Computed values

Calculations on Sr<sub>6</sub>AgIn [I4/mmm] (uniaxially strained by +1.5% along [110]) with GGA-PBEsol yield a volume of 41.3 Å³ per atom.

Calculations on Zr<sub>3</sub>Co<sub>4</sub>Si<sub>4</sub> [Immm] with GGA-PBEsol yield a volume of 13.8 Å³ per atom.

Calculations on TiPt<sub>2</sub>CoGe<sub>2</sub> [P-6m2] (at 6 GPa) with GGA-PBEsol yield a volume change of -2.961 %.

With GGA-PBEsol, we obtain for AgSnGe<sub>2</sub>Te<sub>4</sub> [P2/m] a near-Fermi-level density of states (DOS, window half-width ≈ 0.2 eV) of 0.428 states/eV per atom.

Calculations on Ag<sub>2</sub>GeS<sub>2</sub>Te [Imm2] (+3% shear, axes [001] and [100]) with GGA-PBEsol yield an elastic strain energy of 1.298 meV atom⁻¹ and a shearing stress (τ) of 0.570 GPa.

With PET-MAD-S 1.6 (machine-learned potential), we obtain for Cs<sub>4</sub>Se<sub>2</sub>TeS<sub>3</sub> [Cc] (ordered P1 structure with 38% unlike-atom pairs) (remark: doubtful: a label or description may not fit the structure that was computed) a ΔE<sub>f</sub> of -0.98 eV atom⁻¹.

Calculations on TbPtC<sub>2</sub> [Amm2] (uniaxially strained by +2% along [100]) with HSE yield a calculated E<sub>g</sub> of 0.00 eV.

Calculations on alpha-BiFeO<sub>3</sub> (+4.5% shear, axes [1-100] and [0001]) with GGA-PBEsol (remark: doubtful) yield an electron effective mass m* of 5.21 m₀.

Calculations on Pb<sub>2</sub>C [Fm-3m] with optB86b-vdW yield a volume of 23.3 Å³ per atom.

With r2SCAN+rVV10, we obtain for Ti<sub>2</sub>ZrMoS<sub>8</sub> [P2/m] (remark: doubtful) a volume of 20.1 Å³ per atom.

With r²SCAN, we obtain for InTaO<sub>4</sub> [Cmcm] (biaxial ε<sub>∥</sub> = -2.4%, (001) plane) a calculated E<sub>g</sub> of 3.56 eV.

With WC, we obtain for LiBC<sub>4</sub>N<sub>4</sub> [P-43m] an electron effective mass m* of 3.40 m₀.

Calculations on Co<sub>3</sub>Ag<sub>6</sub>Sn<sub>2</sub>Bi [P3m1] with PET-OMat-S (machine-learned potential) yield a second-order elastic constant C<sub>44</sub> of 18.14 GPa, a ν<sub>H</sub> of 0.413, a longitudinal sound speed in the polycrystalline material of 3.254 km s⁻¹, a transverse wave speed c<sub>T</sub> in a polycrystalline solid of 1.255 km s⁻¹ and a Debye characteristic temperature from elastic data of 161.4 K.

Calculations on TiAsTe4 [P2/m] with BEEF-vdW yield a volume of 30.1 Å³ per atom.

With SevenNet-0 (machine-learned potential), we obtain for KScTe<sub>2</sub> [P6<sub>3</sub>/mmc] a ΔE<sub>f</sub> of -1.30 eV atom⁻¹.

With GGA-PBEsol, we obtain for Co<sub>5</sub>Pd<sub>4</sub>Ni [P3m1] (uniaxially strained by +2% along [1-100]) a volume of 12.4 Å³ per atom.

With vdW-DF-cx, we obtain for Rb2LaYO4 [P2/m] a hole conductivity effective mass (directional harmonic mean) of 1.091 m₀.

Calculations on Sr<sub>5</sub>Ca [P4/mmm] with GGA-PBEsol yield a ΔE<sub>f</sub> of 0.01 eV atom⁻¹.

Calculations on Lu<sub>2</sub>ScAlO<sub>6</sub> [C2/m] (+3% uniaxial deformation along [010], cell otherwise fixed) with HSE yield an electron effective mass m* of 0.52 m₀.

With WC, we obtain for Ca5Au2 [C2/c] a near-Fermi-level density of states (DOS, window half-width ≈ 0.4 eV) of 0.800 states/eV per atom.

With GGA-PBEsol, we obtain for CaInCl<sub>6</sub> [Fm-3m] a volume of 34.7 Å³ per atom.

Calculations on SrMnIn<sub>3</sub> [Pm-3m] (uniaxially strained by +2% along [001]) with HLE16 yield a highest spin moment of any atom of 3.747 μ_B.

Calculations on BaLiBi [P6<sub>3</sub>/mmc] with HSE yield a calculated E<sub>g</sub> (direct) of 1.164 eV.

With HSEsol, we obtain for VSn<sub>2</sub>PtSe<sub>8</sub> [P3m1] a calculated E<sub>g</sub> of 0.00 eV.

Calculations on TiCrNi<sub>6</sub> [Pmm2] with PET-OMat-S (machine-learned potential) yield a ΔE<sub>f</sub> of -0.23 eV atom⁻¹.

With PET-OMat-S (machine-learned potential), we obtain for Sr4Ir4Ga2SiGe [I4mm] a second-order elastic constant C<sub>44</sub> of 24.15 GPa, a ν<sub>H</sub> of 0.189, a longitudinal sound speed in the polycrystalline material of 3.250 km s⁻¹, a transverse wave speed c<sub>T</sub> in a polycrystalline solid of 2.012 km s⁻¹ and a Debye characteristic temperature from elastic data of 229.7 K.

With r²SCAN, we obtain for BiVCl<sub>6</sub> [R-3] (uniaxially strained by +1% along [0001]) a strain averaged over the two transverse directions of -0.347 %.

Calculations on HgAsP [R3m] with LDA yield a near-Fermi-level density of states (DOS, window half-width ≈ 0.2 eV) of 0.049 states/eV per atom.

With MACE-MPA-0 (machine-learned potential), we obtain for Zn<sub>2</sub>InAl<sub>3</sub>O<sub>8</sub> [Cm] a ΔE<sub>f</sub> of -2.40 eV atom⁻¹.

Calculations on MoAl<sub>2</sub> [P6<sub>4</sub>22] with MACE-MPA-0 (machine-learned potential) (remark: without LO-TO splitting) yield a highest phonon wavenumber at q = 0 (without LO–TO splitting) of 291 1/cm.

Calculations on K<sub>2</sub>ZrTaN<sub>6</sub> [P4/mmm] (ordered P4/mmm structure with 33% unlike-atom pairs) with PET-MAD-S 1.6 (machine-learned potential) yield a ΔE relative to the Fm-3m configuration of 36.17 meV atom⁻¹.

With HSE, we obtain for antipolar orthorhombic HfO<sub>2</sub> (uniaxially strained by +2% along [100]) a calculated E<sub>g</sub> of 5.88 eV. As measured, unstrained HfO2 (phase not stated) has a band gap of 6.07 eV.